[DFT-r2SCAN] Au3Rh/a-ZrO2 interface (remark: a learned potential made the glass): work function of the parted electrode = 5.122 eV, unrelaxed work of separation = 0.859 J/m²
[DFT-r2SCAN] crystalline WN on amorphous ZrO2 (remark: a learned potential made the glass): work function of the parted electrode = 3.940 eV, unrelaxed work of separation = 2.713 J/m²
[DFT-r2SCAN] W/a-ZrO2 interface (remark: a learned potential made the glass): work function of the parted electrode = 4.289 eV, unrelaxed work of separation = 3.154 J/m²
[DFT-r2SCAN] OsSr on amorphous HfO2 (remark: a learned potential made the glass): work function of the parted electrode = 2.615 eV, unrelaxed work of separation = 2.353 J/m²